{"compound": "Ga2Al6N7P", "space_group": "P3m1, No. 156", "system": "Vac_N^{0} defect (site 6 of 7), 48 atoms/cell", "method": "DFT-r2SCAN", "mean radial displacement of the defect's first coordination shell (positive outward) [Å]": -0.028, "maximum change in position of a host atom [Å]": 0.096}
{"compound": "tetragonal Mn2YB2", "space_group": "I4/mmm, tetragonal", "system": "neutral manganese antisite on the yttrium site, 25-atom cell", "method": "DFT-r2SCAN", "mean radial displacement of the defect's first coordination shell (positive outward) [Å]": -0.005, "maximum change in position of a host atom [Å]": 0.049}
{"compound": "Ga3AlSb4", "space_group": "Amm2, No. 38", "system": "Vac_Al^{0} defect, 32 atoms/cell", "method": "DFT-PBEsol", "mean radial displacement of the defect's first coordination shell (positive outward) [Å]": -0.370, "maximum change in position of a host atom [Å]": 0.388}
{"compound": "Ga3Al5P8", "space_group": "R3m, No. 160", "system": "Al_P^{0} defect (site 7 of 8), 48 atoms/cell", "method": "DFT-r2SCAN", "mean radial displacement of the defect's first coordination shell (positive outward) [Å]": 0.144, "maximum change in position of a host atom [Å]": 0.164}